r²SCAN+rVV10 shifted to the HSE06 gap run on Cs3NdTm2Se6 (No. 12) finished: refractive index at 589 nm normal to the ab plane = 2.36, index of refraction along b at a wavelength of 589 nm = 2.46, refractive index along the a axis at 589 nm = 2.46
r²SCAN+rVV10 shifted to the HSE06 gap run on Pu2Cl8F (P-1) finished: refractive index n at 29° from [010] (λ = 589 nm) = 2.15, refractive index at 589 nm at 44° to the c axis = 2.46, refractive index at 589 nm at 47° to the c axis = 2.97
r²SCAN+rVV10 shifted to the HSE06 gap run on CsAg2IBr2 (No. 11) finished: index of refraction along b at a wavelength of 589 nm = 2.01, refractive index at 589 nm at 38° to the c axis = 2.02, refractive index at 589 nm in a direction 20° from the a axis = 2.09
r²SCAN+U shifted to the HSE06 gap run on Ba3Ce2O5Cl2 (No. 139) finished: index of refraction at 589 nm for light polarized perpendicular to the c-axis = 2.01, refractive index nc at 589 nm = 1.97
r²SCAN shifted to the HSE06 gap run on SrZnMnSe3 (No. 63) finished: refractive index along the a axis at 589 nm = 2.61, index of refraction along b at a wavelength of 589 nm = 2.56, refractive index nc at 589 nm = 2.62
r²SCAN+rVV10 shifted to the HSE06 gap run on YbBrCl2 (No. 12) finished: refractive index at 589 nm at 25° to the c axis = 1.84, refractive index at 589 nm in a direction 45° from the a axis = 1.95, index of refraction along b at a wavelength of 589 nm = 1.96
r²SCAN+rVV10 shifted to the HSE06 gap run on K2CaMgSb2 (No. 115) finished: index of refraction at 589 nm for light polarized perpendicular to the c-axis = 3.16, refractive index nc at 589 nm = 3.05
r²SCAN+rVV10 shifted to the HSE06 gap run on Rb3LaU2Te6 (C2/m) finished: refractive index n at 21° from [010] (λ = 589 nm) = 2.34, refractive index at 589 nm at 39° to the c axis = 2.38, refractive index at 589 nm in a direction 31° from the a axis = 2.50
r²SCAN shifted to the HSE06 gap run on Cd2SnGeP4 (I-4) finished: index of refraction at 589 nm for light polarized perpendicular to the c-axis = 3.76, refractive index nc at 589 nm = 3.80
r²SCAN shifted to the HSE06 gap run on huntite-type erbium aluminum borate finished: index of refraction at 589 nm for light polarized perpendicular to the c-axis = 1.75, refractive index nc at 589 nm = 1.69
r²SCAN+U shifted to the HSE06 gap run on manganese(III) sulfate (No. 14) finished: refractive index at 589 nm in a direction 16° from the a axis = 1.86, refractive index at 589 nm at 20° to the c axis = 1.93, index of refraction along b at a wavelength of 589 nm = 2.03
r²SCAN shifted to the HSE06 gap run on K2Cu3RhF12 (C2) finished: refractive index at 589 nm for light polarized nearly perpendicular to the ab plane = 0.49, index of refraction along b at a wavelength of 589 nm = 0.50, refractive index at 589 nm in a direction 4° from the a axis = 0.77
r²SCAN shifted to the HSE06 gap run on Sr2CuF7 (No. 15) finished: index of refraction along b at a wavelength of 589 nm = 1.46, refractive index at 589 nm in a direction 25° from the a axis = 1.66, refractive index at 589 nm at 39° to the c axis = 1.67
r²SCAN shifted to the HSE06 gap run on SrCu2Se2 (No. 70) finished: refractive index along the a axis at 589 nm = 3.19, index of refraction along b at a wavelength of 589 nm = 2.93, refractive index nc at 589 nm = 3.28
r²SCAN+U shifted to the HSE06 gap run on LiCr(PO4)F (P-1) finished: refractive index at 589 nm at 9° to the c axis = 1.68, refractive index at 589 nm in a direction 27° from the a axis = 1.74, RI at 589 nm (⊥ ac plane) = 1.76
r²SCAN shifted to the HSE06 gap run on Ca2GeB2O7 (No. 113) finished: index of refraction at 589 nm for light polarized perpendicular to the c-axis = 1.75, refractive index nc at 589 nm = 1.74
r²SCAN+rVV10 shifted to the HSE06 gap run on RbTlSe2 (No. 140) finished: index of refraction at 589 nm for light polarized perpendicular to the c-axis = 3.01, refractive index nc at 589 nm = 3.28
r²SCAN+rVV10 shifted to the HSE06 gap run on SbAsP2 (No. 8) finished: refractive index at 589 nm in a direction 4° from the a axis = 4.28, refractive index at 589 nm for light polarized nearly perpendicular to the ab plane = 4.91, index of refraction along b at a wavelength of 589 nm = 5.15
r²SCAN shifted to the HSE06 gap run on cesium cadmium phosphate (No. 4) finished: refractive index at 589 nm at 41° to the c axis = 1.65, index of refraction along b at a wavelength of 589 nm = 1.66, refractive index at 589 nm in a direction 40° from the a axis = 1.66
r²SCAN+rVV10 shifted to the HSE06 gap run on CsLiIn2Cl8 (No. 148) finished: index of refraction at 589 nm for light polarized perpendicular to the c-axis = 1.78, refractive index nc at 589 nm = 1.75
r²SCAN+rVV10 shifted to the HSE06 gap run on C17H13AgClN3O4S (No. 2) finished: refractive index n at 28° from [010] (λ = 589 nm) = 1.76, refractive index at 589 nm in a direction 49° from the a axis = 1.89, refractive index at 589 nm at 45° to the c axis = 2.12
r²SCAN shifted to the HSE06 gap+SOC run on PbMg3Br8 (No. 166) finished: index of refraction at 589 nm for light polarized perpendicular to the c-axis = 2.05, refractive index nc at 589 nm = 1.97
r²SCAN+rVV10 shifted to the HSE06 gap run on C12H10Cl2N2S2 (No. 14) finished: refractive index at 589 nm at 31° to the c axis = 1.82, index of refraction along b at a wavelength of 589 nm = 1.84, refractive index at 589 nm in a direction 50° from the a axis = 2.19
r²SCAN+U+rVV10 shifted to the HSE06 gap run on Cs3KCr2Br9 (No. 164) finished: index of refraction at 589 nm for light polarized perpendicular to the c-axis = 1.93, refractive index nc at 589 nm = 1.83
r²SCAN shifted to the HSE06 gap run on mercury(I) monofluorophosphate (No. 72) finished: refractive index along the a axis at 589 nm = 1.83, index of refraction along b at a wavelength of 589 nm = 2.22, refractive index nc at 589 nm = 1.87
r²SCAN shifted to the HSE06 gap run on CdZn4O5 (I-4m2) finished: index of refraction at 589 nm for light polarized perpendicular to the c-axis = 2.33, refractive index nc at 589 nm = 2.41
r²SCAN shifted to the HSE06 gap run on LiAsF6·H2O (No. 74) finished: refractive index along the a axis at 589 nm = 1.40, index of refraction along b at a wavelength of 589 nm = 1.42, refractive index nc at 589 nm = 1.41
r²SCAN+rVV10 shifted to the HSE06 gap run on C20H15NS (No. 4) finished: index of refraction along b at a wavelength of 589 nm = 1.79, refractive index at 589 nm in a direction 21° from the a axis = 1.99, refractive index at 589 nm at 30° to the c axis = 2.28
r²SCAN shifted to the HSE06 gap run on yttrium sulfide (No. 62) finished: refractive index along the a axis at 589 nm = 2.89, index of refraction along b at a wavelength of 589 nm = 2.85, refractive index nc at 589 nm = 2.98 [expt.: Y2S3 (P21/m): refractive index = 2.61 (at 589 nm)]
r²SCAN+rVV10 shifted to the HSE06 gap run on Sr8Bi4H2O (No. 139) finished: index of refraction at 589 nm for light polarized perpendicular to the c-axis = 3.53, refractive index nc at 589 nm = 3.50
r²SCAN shifted to the HSE06 gap run on Li3AgPu2S6 (No. 12) finished: index of refraction along b at a wavelength of 589 nm = 2.34, refractive index at 589 nm in a direction 3° from the a axis = 2.70, refractive index at 589 nm for light polarized nearly perpendicular to the ab plane = 2.58
r²SCAN+rVV10 shifted to the HSE06 gap run on Cs4CuSb2Cl12 (No. 12) finished: index of refraction along b at a wavelength of 589 nm = 0.70, refractive index along the a axis at 589 nm = 1.89, refractive index at 589 nm normal to the ab plane = 2.44